Simulation summary

When InAl3P4 in I-42m is calculated with GFN1-xTB (tight binding), the atomic volume is 22.6 Å^3/atom. We ran DFT (PBEsol) on Sc4InN5 in I4/m and found that its static ε_r is 42.9. When Rh₁₀SnPb in C2/m, #12 is calculated with DFT (PBEsol), the mean density of states in a window of roughly ±0.4 eV centred on E_F is 1.230 states/eV per atom. When CsRbK₂BeAs₂ in R3m, #160 is calculated with HISS, the calculated electronic band gap is 1.53 eV. When SrCaPb2O6 in Pmc21 (on the lattice of SrCaTi2O6) is calculated with r2SCAN+rVV10, the calculated direct gap E_g,dir is 2.001 eV. We ran HISS+SOC on HfZnBi in I4/mmm, #139 and found that its calculated electronic band gap is 0.00 eV. When ScLiSTe in R-3m is calculated with PBE0-1/3, the calculated direct gap E_g,dir is 3.823 eV. We ran r2SCAN meta-GGA on ZnAu₂Sn in Fm-3m, #225 and found that its mean density of states in a window of roughly ±0.2 eV centred on E_F is 0.373 states/eV per atom, its Fermi-surface average of v_F is 12.01 10⁵ m/s, its direction-averaged ω_p is 8.679 eV and its direction-averaged ρλ is 8.062 10⁻¹⁶ Ω m².